DFT results

| crystal | symmetry | method | result |
|---|---|---|---|
| BiCd2O2(AsO4) | No. 36 | HSE06 with spin-orbit coupling | band gap with spin-orbit coupling in HSE06 3.77 eV; spin splitting at the valence edge in HSE06 0.000 meV; Rashba coefficient of the valence edge in HSE06 0.01 eV Å; spin splitting at the conduction edge in HSE06 48 meV; valley splitting of the valence edge in HSE06 0.000 meV; excess of the least direct gap over the band gap with spin-orbit coupling in HSE06 0.03 eV |
| InTeI | Cmc21 | HSE06 with spin-orbit coupling | band gap with spin-orbit coupling in HSE06 1.86 eV; spin splitting at the valence edge in HSE06 44 meV; Rashba coefficient of the valence edge in HSE06 0.85 eV Å; share of the valence edge's spins on one axis in HSE06 100 %; overall share of the valence edge's spins on one axis in HSE06 100 %; spin splitting at the conduction edge in HSE06 15 meV |